Calculated properties

LAK on r²SCAN geometries gives a Zn atom (neighbours O at 1.92, 1.98, 1.98 and 2.00 Å; H at 1.70 Å; nearest metal Zn at 2.83 Å; 1.7 Å from the defect) at interstitial H (charge 0; as H on metal; nearest metals Zn at 1.7 Å, In at 2.3 Å, In at 2.5 Å, In at 3.1 Å and Zn at 3.2 Å) in amorphous In-Ga-Zn oxide (In:Ga:Zn = 5:1:6) (remark: a learned potential made the glass; the structure isn't a minimum in HSE06; the isotropic part lacks core polarization; this form is never the stable one in HSE06) an isotropic ⁶⁷Zn hyperfine coupling of -59.7 MHz, a principal ⁶⁷Zn hyperfine value (smallest in size) of -35.7 MHz, a principal ⁶⁷Zn hyperfine value (middle in size) of -64.6 MHz and a principal ⁶⁷Zn hyperfine value (largest in size) of -78.9 MHz.
LAK on r²SCAN geometries gives a Zn atom (neighbours O at 1.98, 2.01, 2.06 and 2.11 Å; nearest metal In at 2.97 Å; 2.02 Å from the defect) at an O vacancy (charge +1; the missing O was bonded to 2 Ga and 1 Zn; nearest metals Ga at 1.7 Å, Zn at 2.0 Å, Ga at 2.3 Å, Zn at 3.0 Å and In at 3.1 Å) in amorphous In-Ga-Zn-O (In:Ga:Zn = 2:1:2) (remark: not checked against measurements; a learned potential made the glass; it may ionize in a larger cell; the isotropic part lacks core polarization; this form is never the stable one in HSE06) an isotropic ⁶⁷Zn hyperfine coupling of 15.8 MHz, a principal ⁶⁷Zn hyperfine value (smallest in size) of 11.6 MHz, a principal ⁶⁷Zn hyperfine value (middle in size) of 13.0 MHz and a principal ⁶⁷Zn hyperfine value (largest in size) of 22.8 MHz.
HSE06 on r²SCAN geometries gives a Zn atom (neighbours O at 1.92, 1.92 and 2.01 Å; nearest metal Zn at 2.53 Å; 2.18 Å from the defect) at an O vacancy (charge +1; the missing O was bonded to 5 Zn; nearest metals Zn at 2.2 Å, Zn at 2.2 Å, Zn at 2.3 Å, Zn at 2.4 Å and Zn at 2.7 Å) in a-GaZnO (Ga:Zn = 1:5) (remark: not checked against measurements; a learned potential made the glass; it may ionize in a larger cell; the isotropic part lacks core polarization; this form is never the stable one in HSE06) an isotropic ⁶⁷Zn hyperfine coupling of 161 MHz, a principal ⁶⁷Zn hyperfine value (smallest in size) of 150 MHz, a principal ⁶⁷Zn hyperfine value (middle in size) of 153 MHz and a principal ⁶⁷Zn hyperfine value (largest in size) of 180 MHz.
HSE06 on r²SCAN geometries predicts that a Zn atom (neighbours O at 1.87, 1.93, 1.96 and 1.99 Å; nearest metal In at 3.05 Å; 3.72 Å from the defect) at interstitial H (charge 0; as H on metal; nearest metals Zn at 1.7 Å, In at 2.1 Å, Zn at 2.6 Å, In at 2.8 Å and In at 3.0 Å) in amorphous In-Ga-Zn-O (In:Ga:Zn = 2:1:1) (remark: a learned potential made the glass; the structure isn't a minimum in HSE06; the isotropic part lacks core polarization; this form is never the stable one in HSE06) has an isotropic ⁶⁷Zn hyperfine coupling of -6.6 MHz, a principal ⁶⁷Zn hyperfine value (smallest in size) of -5.1 MHz, a principal ⁶⁷Zn hyperfine value (middle in size) of -6.8 MHz and a principal ⁶⁷Zn hyperfine value (largest in size) of -7.8 MHz.
HSE06 on r²SCAN geometries gives a Zn atom (neighbours O at 1.89, 1.95, 2.07 and 2.30 Å; H at 1.79 Å; nearest metal Ga at 2.79 Å; 1.79 Å from the defect) at interstitial H (charge 0; as H on metal; nearest metals Zn at 1.8 Å, In at 2.4 Å, Zn at 2.5 Å, In at 2.9 Å and Ga at 3.2 Å) in low-density a-InGaZnO4 (ρ = 5.53 g/cm³) (remark: a learned potential made the glass; the isotropic part lacks core polarization; this form is never the stable one in HSE06) an isotropic ⁶⁷Zn hyperfine coupling of -67.2 MHz, a principal ⁶⁷Zn hyperfine value (smallest in size) of -54.8 MHz, a principal ⁶⁷Zn hyperfine value (middle in size) of -65.1 MHz and a principal ⁶⁷Zn hyperfine value (largest in size) of -81.8 MHz.
LAK on r²SCAN geometries gives a Zn atom (neighbours O at 1.93, 1.95, 1.98 and 2.11 Å; H at 2.21 Å; nearest metal Ga at 2.98 Å; 2.21 Å from the defect) at interstitial H (charge 0; as H on metal; nearest metals Zn at 1.8 Å, Zn at 1.9 Å, Zn at 2.2 Å, Zn at 2.6 Å and Zn at 2.8 Å) in a-GaZnO (Ga:Zn = 1:1) (remark: a learned potential made the glass; the structure isn't a minimum in HSE06; the isotropic part lacks core polarization; this form is never the stable one in HSE06) an isotropic ⁶⁷Zn hyperfine coupling of -15.5 MHz, a principal ⁶⁷Zn hyperfine value (smallest in size) of -12.4 MHz, a principal ⁶⁷Zn hyperfine value (middle in size) of -16.1 MHz and a principal ⁶⁷Zn hyperfine value (largest in size) of -18.0 MHz.
LAK on r²SCAN geometries gives a Zn atom (neighbours O at 1.90, 1.99, 2.01 and 2.13 Å; H at 1.74 Å; nearest metal Zn at 2.96 Å; 1.74 Å from the defect) at interstitial H (charge 0; as H on metal; nearest metals Zn at 1.7 Å, Zn at 1.8 Å, Ga at 2.9 Å, Ga at 3.0 Å and In at 3.1 Å) in amorphous In-Ga-Zn-O (In:Ga:Zn = 1:4:1) (remark: a learned potential made the glass; the structure isn't a minimum in HSE06; the isotropic part lacks core polarization; this form is never the stable one in HSE06) an isotropic ⁶⁷Zn hyperfine coupling of -46.9 MHz, a principal ⁶⁷Zn hyperfine value (smallest in size) of -31.4 MHz, a principal ⁶⁷Zn hyperfine value (middle in size) of -42.7 MHz and a principal ⁶⁷Zn hyperfine value (largest in size) of -66.6 MHz.
LAK on r²SCAN geometries gives a Zn atom (neighbours O at 2.00, 2.02, 2.16, 2.25 and 2.25 Å; H at 1.77 Å; nearest metal Zn at 2.88 Å; 1.77 Å from the defect) at an O vacancy holding two H (charge +1; as two H on metals; the missing O was bonded to 2 In and 2 Zn; nearest metals Zn at 1.9 Å, In at 2.1 Å, In at 2.3 Å, Zn at 3.0 Å and Zn at 3.4 Å) in a-InZnO (In:Zn = 1:2) (remark: a learned potential made the glass; the isotropic part lacks core polarization; this form is never the stable one in HSE06) an isotropic ⁶⁷Zn hyperfine coupling of -20.5 MHz, a principal ⁶⁷Zn hyperfine value (smallest in size) of -4.8 MHz, a principal ⁶⁷Zn hyperfine value (middle in size) of -22.9 MHz and a principal ⁶⁷Zn hyperfine value (largest in size) of -33.8 MHz.
r²SCAN gives a Zn atom (neighbours O at 1.90, 1.92 and 1.96 Å; H at 1.89 Å; nearest metal Ga at 2.95 Å; 1.89 Å from the defect) at an O vacancy holding one H (charge 0; as H on metal; the missing O was bonded to 2 In, 1 Ga and 1 Zn; nearest metals In at 1.9 Å, Zn at 2.0 Å, Ga at 2.6 Å, In at 2.6 Å and Zn at 3.0 Å) in amorphous In-Ga-Zn-O (In:Ga:Zn = 1:3:6) (remark: not checked against measurements; a learned potential made the glass; the isotropic part lacks core polarization; this form is never the stable one in HSE06) an isotropic ⁶⁷Zn hyperfine coupling of 9.9 MHz, a principal ⁶⁷Zn hyperfine value (smallest in size) of 8.8 MHz, a principal ⁶⁷Zn hyperfine value (middle in size) of 9.4 MHz and a principal ⁶⁷Zn hyperfine value (largest in size) of 11.7 MHz.
HSE06 on r²SCAN geometries predicts that a Zn atom (neighbours O at 1.87, 1.96 and 1.99 Å; nearest metal Zn at 2.73 Å; 4.22 Å from the defect) at an O vacancy holding one H (charge 0; as H on metal; the missing O was bonded to 1 Ga and 2 Zn; nearest metals Ga at 1.8 Å, Zn at 2.1 Å, Zn at 2.7 Å, Zn at 2.8 Å and Zn at 3.7 Å) in amorphous In-Ga-Zn-O (In:Ga:Zn = 1:1:2) (remark: not checked against measurements; a learned potential made the glass; it may ionize in a larger cell; the isotropic part lacks core polarization; this form is never the stable one in HSE06) has an isotropic ⁶⁷Zn hyperfine coupling of 130 MHz, a principal ⁶⁷Zn hyperfine value (smallest in size) of 121 MHz, a principal ⁶⁷Zn hyperfine value (middle in size) of 125 MHz and a principal ⁶⁷Zn hyperfine value (largest in size) of 144 MHz.
HSE06 on r²SCAN geometries predicts that a Zn atom (neighbours O at 1.99, 1.99, 1.99 and 2.01 Å; nearest metal Zn at 2.86 Å; 3.8 Å from the defect) at an O vacancy (charge +1; the missing O was bonded to 2 Ga and 1 Zn; nearest metals Ga at 1.6 Å, Ga at 1.9 Å, Zn at 2.1 Å, Zn at 3.8 Å and Ga at 3.8 Å) in amorphous In-Ga-Zn-O (In:Ga:Zn = 1:3:2) (remark: not checked against measurements; a learned potential made the glass; the isotropic part lacks core polarization; this form is never the stable one in HSE06) has an isotropic ⁶⁷Zn hyperfine coupling of 16.0 MHz, a principal ⁶⁷Zn hyperfine value (smallest in size) of 14.8 MHz, a principal ⁶⁷Zn hyperfine value (middle in size) of 15.1 MHz and a principal ⁶⁷Zn hyperfine value (largest in size) of 18.2 MHz.
r²SCAN gives a Zn atom (neighbours O at 1.93, 1.95 and 2.00 Å; H at 1.69 Å; nearest metal Zn at 3.02 Å; 1.69 Å from the defect) at interstitial H (charge 0; as H on metal; nearest metals Zn at 1.6 Å, Zn at 1.7 Å, Ga at 2.6 Å, Zn at 2.7 Å and Zn at 2.9 Å) in amorphous Ga-Zn oxide (Ga:Zn = 1:2) (remark: a learned potential made the glass; the structure isn't a minimum in HSE06; the isotropic part lacks core polarization; this form is never the stable one in HSE06) an isotropic ⁶⁷Zn hyperfine coupling of -17.6 MHz, a principal ⁶⁷Zn hyperfine value (smallest in size) of -7.8 MHz, a principal ⁶⁷Zn hyperfine value (middle in size) of -19.1 MHz and a principal ⁶⁷Zn hyperfine value (largest in size) of -26.0 MHz.
LAK on r²SCAN geometries gives a Zn atom (neighbours O at 1.95, 1.96 and 1.96 Å; nearest metal Ga at 2.89 Å; 1.72 Å from the defect) at an O vacancy holding one H (charge 0; as H on metal; the missing O was bonded to 3 In and 1 Ga; nearest metals Zn at 1.7 Å, Ga at 1.8 Å, In at 2.5 Å, Zn at 2.9 Å and Zn at 3.5 Å) in amorphous In-Ga-Zn-O (In:Ga:Zn = 3:1:2) (remark: not checked against measurements; a learned potential made the glass; the isotropic part lacks core polarization; this form is never the stable one in HSE06) an isotropic ⁶⁷Zn hyperfine coupling of 152 MHz, a principal ⁶⁷Zn hyperfine value (smallest in size) of 143 MHz, a principal ⁶⁷Zn hyperfine value (middle in size) of 144 MHz and a principal ⁶⁷Zn hyperfine value (largest in size) of 170 MHz.
r²SCAN predicts that a Zn atom (neighbours O at 1.91, 1.94, 2.05 and 2.08 Å; H at 1.99 Å; nearest metal In at 2.99 Å; 1.99 Å from the defect) at interstitial H (charge 0; as H on metal; nearest metals Zn at 2.0 Å, In at 2.2 Å, Zn at 2.6 Å, In at 2.8 Å and In at 3.1 Å) in amorphous In-Ga-Zn oxide (In:Ga:Zn = 4:1:1) (remark: a learned potential made the glass; the structure isn't a minimum in HSE06; the isotropic part lacks core polarization; this form is never the stable one in HSE06) has an isotropic ⁶⁷Zn hyperfine coupling of -45.2 MHz, a principal ⁶⁷Zn hyperfine value (smallest in size) of -39.9 MHz, a principal ⁶⁷Zn hyperfine value (middle in size) of -42.8 MHz and a principal ⁶⁷Zn hyperfine value (largest in size) of -52.8 MHz.
r²SCAN gives a Zn atom (neighbours O at 1.91, 2.00, 2.06, 2.16 and 2.34 Å; nearest metal Ga at 2.81 Å; 6.13 Å from the defect) at an O vacancy holding one H (charge 0; as H on metal; the missing O was bonded to 3 Ga; nearest metals Ga at 1.8 Å, Ga at 1.9 Å, Ga at 2.3 Å, Ga at 2.9 Å and Ga at 3.3 Å) in a-GaZnO (Ga:Zn = 5:1) (remark: not checked against measurements; a learned potential made the glass; the isotropic part lacks core polarization; this form is never the stable one in HSE06) an isotropic ⁶⁷Zn hyperfine coupling of 36.2 MHz, a principal ⁶⁷Zn hyperfine value (smallest in size) of 34.8 MHz, a principal ⁶⁷Zn hyperfine value (middle in size) of 35.8 MHz and a principal ⁶⁷Zn hyperfine value (largest in size) of 38.2 MHz.
HSE06 on r²SCAN geometries gives a Zn atom (neighbours O at 1.94, 1.95, 1.97 and 2.06 Å; nearest metal In at 3.06 Å; 2.56 Å from the defect) at an O vacancy holding one H (charge 0; as H on metal; the missing O was bonded to 2 In, 1 Ga and 1 Zn; nearest metals In at 1.7 Å, In at 1.8 Å, Ga at 2.5 Å, Zn at 2.6 Å and Zn at 3.2 Å) in amorphous In-Ga-Zn-O (In:Ga:Zn = 2:1:3) (remark: not checked against measurements; a learned potential made the glass; the isotropic part lacks core polarization; this form is never the stable one in HSE06) an isotropic ⁶⁷Zn hyperfine coupling of -7.0 MHz, a principal ⁶⁷Zn hyperfine value (smallest in size) of -5.9 MHz, a principal ⁶⁷Zn hyperfine value (middle in size) of -7.5 MHz and a principal ⁶⁷Zn hyperfine value (largest in size) of -7.6 MHz.